compound  case  functional  remark  result
shorted metal-ferroelectric-metal structure of Pca2_1 Hf0.5Zr0.5O2(001) with Zr-terminated ZrB2(0001) as top and bottom electrodes  8 cation planes thick, ordered alloy, AlB2-type ZrB2 strained to fit the film, abrupt single-domain model, polarization counted from cubic fluorite, planes counted from the interface that the polarization points away from  r²SCAN+rVV10  not checked against measurements; the film became distorted at an interface  average cation charge from Bader analysis in cation layer 1 2.21 e; average cation charge from Bader analysis in cation layer 2 2.67 e; average cation charge from Bader analysis in cation layer 3 2.67 e; average cation charge from Bader analysis in cation layer 4 2.67 e; average cation charge from Bader analysis in cation layer 5 2.67 e; average cation charge from Bader analysis in cation layer 6 2.62 e
short-circuited NbN(111)/Zn0.67Mg0.33O(0001)/NbN(111) capacitor with a wurtzite film and Nb-terminated electrodes  8 cation planes thick, ordered alloy with zigzag chains of the rarer cation, rock-salt NbN strained to fit the film, single domain, planes counted from the interface that the polarization points away from  r²SCAN+rVV10  not checked against measurements; an interface reacted  average cation charge from Bader analysis in cation layer 1 0.99 e; average cation charge from Bader analysis in cation layer 2 1.40 e; average cation charge from Bader analysis in cation layer 3 1.41 e; average cation charge from Bader analysis in cation layer 4 1.41 e; average cation charge from Bader analysis in cation layer 5 1.41 e; average cation charge from Bader analysis in cation layer 6 1.41 e
short-circuited TiN(111)/ZrO2(100)/TiN(111) heterostructure with Ti-terminated TiN and with ZrO2 in the tetragonal P42/nmc phase  8 cation planes thick, clamped to the polar phase's lattice, pseudocubic indices, fourfold axis in the plane along the polar phase's long axis, rock-salt TiN strained to fit the film, abrupt single-domain model, planes counted from an interface, mean of both sides  r²SCAN+rVV10  not checked against measurements  average cation charge from Bader analysis in cation layer 1 2.03 e; average cation charge from Bader analysis in cation layer 2 2.67 e; average cation charge from Bader analysis in cation layer 3 2.68 e; average cation charge from Bader analysis in cation layer 4 2.68 e
wurtzite AlN (0001) film sandwiched between short-circuited SrO-terminated SrNbO3(001) electrodes  8 cation planes thick, cubic perovskite SrNbO3 strained to fit the film, abrupt single-domain model, planes counted from the interface that the polarization points away from  r²SCAN+rVV10  not checked against measurements; the electrode is strained by up to 5.7%; an electrode reconstructed  average cation charge from Bader analysis in cation layer 1 2.38 e; average cation charge from Bader analysis in cation layer 2 2.40 e; average cation charge from Bader analysis in cation layer 3 2.40 e; average cation charge from Bader analysis in cation layer 4 2.40 e; average cation charge from Bader analysis in cation layer 5 2.40 e; average cation charge from Bader analysis in cation layer 6 2.40 e
Pca2_1 HfO2(001) ferroelectric capacitor with CoAl(110) top and bottom electrodes in short circuit  film thickness 8 cation planes, CsCl-type CoAl electrodes strained to the film, sharp interfaces, single domain, cubic fluorite reference for P, plane index increasing in the direction of P  r²SCAN+rVV10  not checked against measurements; the electrode is strained by up to 7.3%  average cation charge from Bader analysis in cation layer 1 2.54 e; average cation charge from Bader analysis in cation layer 2 2.66 e; average cation charge from Bader analysis in cation layer 3 2.66 e; average cation charge from Bader analysis in cation layer 4 2.66 e; average cation charge from Bader analysis in cation layer 5 2.66 e; average cation charge from Bader analysis in cation layer 6 2.66 e
W/o-Hf0.5Zr0.5O2/W stack in short circuit ((001)-oriented Pca2_1 film, (110)-oriented metal)  8 cation planes thick, ordered alloy, bcc W strained to fit the film, abrupt single-domain model, polarization counted from cubic fluorite, with Y in place of all the outermost cations and 1/2 O removed for each outermost cation at its top interface, polarized toward the top interface, planes counted from the interface that the polarization points away from  r²SCAN+rVV10  not checked against measurements  average cation charge from Bader analysis in cation layer 1 2.43 e; average cation charge from Bader analysis in cation layer 2 2.67 e; average cation charge from Bader analysis in cation layer 3 2.67 e; average cation charge from Bader analysis in cation layer 4 2.67 e; average cation charge from Bader analysis in cation layer 5 2.67 e; average cation charge from Bader analysis in cation layer 6 2.67 e
short-circuited TiN(111)/AlN(0001)/TiN(111) capacitor with a wurtzite film and Ti-terminated electrodes  d = 8 cation planes, B1-phase TiN strained to be commensurate with the film, one domain, abrupt junctions, P pointing toward higher plane numbers  r²SCAN+rVV10  not checked against measurements  average cation charge from Bader analysis in cation layer 1 2.39 e; average cation charge from Bader analysis in cation layer 2 2.40 e; average cation charge from Bader analysis in cation layer 3 2.40 e; average cation charge from Bader analysis in cation layer 4 2.40 e; average cation charge from Bader analysis in cation layer 5 2.40 e; average cation charge from Bader analysis in cation layer 6 2.40 e
Ru/o-Hf0.5Zr0.5O2/Ru stack in short circuit ((111)-oriented Pca2_1 film, (0001)-oriented metal)  6 cation planes thick, ordered alloy, hcp Ru strained to fit the film, abrupt single-domain model, polarization counted from cubic fluorite, polarized from bottom to top, with one added H atom just above cation plane 5 from the bottom (by its place in the cubic fluorite), one per 45 Å², neutral cell, planes counted from the interface that the polarization points away from  r²SCAN+rVV10  not checked against measurements  average cation charge from Bader analysis in cation layer 1 2.57 e; average cation charge from Bader analysis in cation layer 2 2.67 e; average cation charge from Bader analysis in cation layer 3 2.67 e; average cation charge from Bader analysis in cation layer 4 2.67 e; average cation charge from Bader analysis in cation layer 5 2.67 e; average cation charge from Bader analysis in cation layer 6 2.46 e
BaTiO3(001) thin-film capacitor (polar tetragonal P4mm phase) with Ir-terminated IrAl(001) electrodes at zero bias (short circuit)  16 cation planes thick, ending in TiO2 below and BaO above, CsCl-type IrAl strained to fit the film, abrupt single-domain model, polarized away from the top interface, planes counted from the interface that the polarization points away from  r²SCAN+rVV10  not checked against measurements; the electrode is strained by up to 6.2%  average cation charge from Bader analysis in cation layer 1 1.48 e; average cation charge from Bader analysis in cation layer 2 2.25 e; average cation charge from Bader analysis in cation layer 3 1.56 e; average cation charge from Bader analysis in cation layer 4 2.27 e; average cation charge from Bader analysis in cation layer 5 1.56 e; average cation charge from Bader analysis in cation layer 6 2.28 e
a shorted capacitor of polar (Pca21) Hf0.5Zr0.5O2 (001) between Pt(111) electrodes  8 cation planes thick, ordered alloy, fcc Pt strained to fit the film, abrupt single-domain model, polarization counted from cubic fluorite, planes counted from the interface that the polarization points away from  r²SCAN+rVV10  not checked against measurements; the electrode is strained by up to 5.7%; an electrode reconstructed  average cation charge from Bader analysis in cation layer 1 2.62 e; average cation charge from Bader analysis in cation layer 2 2.67 e; average cation charge from Bader analysis in cation layer 3 2.67 e; average cation charge from Bader analysis in cation layer 4 2.67 e; average cation charge from Bader analysis in cation layer 5 2.67 e; average cation charge from Bader analysis in cation layer 6 2.67 e
shorted metal-ferroelectric-metal structure of Pca2_1 Hf0.5Zr0.5O2(001) with Ti-terminated TiN(111) as top and bottom electrodes  8 cation planes thick, ordered alloy, rock-salt TiN strained to fit the film, abrupt single-domain model, polarization counted from cubic fluorite, with 1/6 O removed for each outermost cation at its top interface, polarized toward the top interface, planes counted from the interface that the polarization points away from  r²SCAN+rVV10  not checked against measurements  average cation charge from Bader analysis in cation layer 1 2.19 e; average cation charge from Bader analysis in cation layer 2 2.67 e; average cation charge from Bader analysis in cation layer 3 2.67 e; average cation charge from Bader analysis in cation layer 4 2.67 e; average cation charge from Bader analysis in cation layer 5 2.67 e; average cation charge from Bader analysis in cation layer 6 2.66 e
W(111)/Pca2_1-ZrO2(111)/W(111) junction in short circuit  6 cation planes thick, bcc W strained to fit the film, abrupt single-domain model, polarization counted from cubic fluorite, planes counted from the interface that the polarization points away from  r²SCAN+rVV10  not checked against measurements; the electrode is strained by up to 7.2%  average cation charge from Bader analysis in cation layer 1 2.53 e; average cation charge from Bader analysis in cation layer 2 2.68 e; average cation charge from Bader analysis in cation layer 3 2.68 e; average cation charge from Bader analysis in cation layer 4 2.68 e; average cation charge from Bader analysis in cation layer 5 2.68 e; average cation charge from Bader analysis in cation layer 6 2.47 e
short-circuited Mo(110)/wurtzite Al0.67Sc0.33N(0001)/Mo(110) capacitor  6 cation planes thick, ordered alloy with zigzag chains of the rarer cation, bcc Mo strained to fit the film, abrupt single-domain model, planes counted from the interface that the polarization points away from  r²SCAN+rVV10  not checked against measurements  average cation charge from Bader analysis in cation layer 1 2.18 e; average cation charge from Bader analysis in cation layer 2 2.23 e; average cation charge from Bader analysis in cation layer 3 2.23 e; average cation charge from Bader analysis in cation layer 4 2.22 e; average cation charge from Bader analysis in cation layer 5 2.22 e; average cation charge from Bader analysis in cation layer 6 2.03 e
shorted capacitor of monoclinic (P21/c) HfO2 (001) between Si-ended CoSi2(001) electrodes  8 cation planes thick, clamped to the polar phase's lattice, twofold axis a along the polar phase's long axis, fluorite-type CoSi2 strained to fit the film, abrupt single-domain model, planes counted from an interface, mean of both sides  r²SCAN+rVV10  not checked against measurements; the electrode is strained by up to 5.6%  average cation charge from Bader analysis in cation layer 1 2.47 e; average cation charge from Bader analysis in cation layer 2 2.65 e; average cation charge from Bader analysis in cation layer 3 2.65 e; average cation charge from Bader analysis in cation layer 4 2.65 e
short-circuited CoSi2(001)/ZrO2(001)/CoSi2(001) capacitor with a ferroelectric Pca2_1 film and Co-terminated electrodes  8 cation planes thick, fluorite-type CoSi2 strained to fit the film, abrupt single-domain model, polarization counted from cubic fluorite, planes counted from the interface that the polarization points away from  r²SCAN+rVV10  not checked against measurements  average cation charge from Bader analysis in cation layer 1 2.62 e; average cation charge from Bader analysis in cation layer 2 2.68 e; average cation charge from Bader analysis in cation layer 3 2.68 e; average cation charge from Bader analysis in cation layer 4 2.68 e; average cation charge from Bader analysis in cation layer 5 2.68 e; average cation charge from Bader analysis in cation layer 6 2.68 e
a shorted capacitor of wurtzite AlN (0001) between W(110) electrodes  10 cation planes thick, bcc W strained to fit the film, abrupt single-domain model, planes counted from the interface that the polarization points away from  r²SCAN+rVV10  not checked against measurements  average cation charge from Bader analysis in cation layer 1 2.39 e; average cation charge from Bader analysis in cation layer 2 2.40 e; average cation charge from Bader analysis in cation layer 3 2.40 e; average cation charge from Bader analysis in cation layer 4 2.40 e; average cation charge from Bader analysis in cation layer 5 2.40 e; average cation charge from Bader analysis in cation layer 6 2.40 e